Calculated properties

* a-InGaO (In:Ga = 1:5), O atom (bonded to 3 Ga; 2.52 Å from the defect) at interstitial H (charge +1; as a hydroxyl; nearest metals Ga at 2.3 Å, In at 2.4 Å, Ga at 2.5 Å, In at 2.7 Å and Ga at 2.8 Å): r2SCAN (remark: such values missed their lab check; a learned potential made the glass) ¹⁷O QCC (C_Q) 4.53 MHz, EFG tensor asymmetry 0.67
* a-InZnO (In:Zn = 2:1), O atom (bonded to 3 In and 1 Zn; 3.59 Å from the defect) at an O vacancy holding one H (charge +1; as H on metal; the missing O was bonded to 3 In and 1 Zn; nearest metals Zn at 2.0 Å, In at 2.1 Å, In at 2.2 Å, In at 2.8 Å and In at 3.5 Å): LAK on r2SCAN geometries (remark: such values missed their lab check; a learned potential made the glass; the sign means little, as η is near 1) ¹⁷O QCC (C_Q) 2.66 MHz
* amorphous In2O3, O atom (bonded to 4 In; 3.19 Å from the defect) at an O vacancy holding one H (charge +1; as H on metal; the missing O was bonded to 4 In; nearest metals In at 2.3 Å, In at 2.4 Å, In at 2.5 Å, In at 2.5 Å and In at 3.0 Å): LAK on r2SCAN geometries (remark: such values missed their lab check; a learned potential made the glass) ¹⁷O QCC (C_Q) -1.24 MHz
* amorphous In-Ga-Zn-O (In:Ga:Zn = 1:2:1), O atom (bonded to 2 In and 1 Ga at 1.86 to 2.09 Å), pristine structure from quench run 8: r2SCAN with semicore states (remark: such values missed their lab check; a learned potential made the glass; the sign means little, as η is near 1) ¹⁷O QCC (C_Q) 4.78 MHz
* a-InGaO (In:Ga = 1:2), O atom (bonded to 2 In and 2 Ga; 2.90 Å from the defect) at an O vacancy (charge 0; the missing O was bonded to 3 Ga; nearest metals Ga at 1.5 Å, Ga at 1.5 Å, Ga at 2.4 Å, Ga at 3.0 Å and Ga at 3.0 Å): HSE06 on r2SCAN geometries (remark: such values missed their lab check; a learned potential made the glass) ¹⁷O QCC (C_Q) 1.04 MHz
* amorphous In-Zn oxide (In:Zn = 1:3), O atom (bonded to 1 In and 3 Zn at 2.01 to 2.07 Å), defect-free, quenched sample 6: LAK on r2SCAN geometries (remark: such values missed their lab check; a learned potential made the glass) ¹⁷O QCC (C_Q) 3.16 MHz
* amorphous In-Ga-Zn-O (In:Ga:Zn = 2:1:2), O atom (bonded to 3 In and 1 Zn; 3.07 Å from the defect) at an O vacancy (charge 0; the missing O was bonded to 2 In and 1 Zn; nearest metals In at 1.7 Å, In at 1.9 Å, Zn at 2.0 Å, Zn at 2.9 Å and Ga at 3.6 Å): LAK on r2SCAN geometries (remark: such values missed their lab check; a learned potential made the glass; the sign means little, as η is near 1) ¹⁷O QCC (C_Q) -1.94 MHz
* a-InZnO (In:Zn = 5:1), O atom (bonded to 4 In; 2.99 Å from the defect) at an O vacancy (charge +2; the missing O was bonded to 3 In; nearest metals In at 2.2 Å, In at 2.4 Å, In at 2.7 Å, Zn at 2.9 Å and In at 3.4 Å): r2SCAN (remark: such values missed their lab check; a learned potential made the glass) ¹⁷O QCC (C_Q) 1.70 MHz, EFG tensor asymmetry 0.58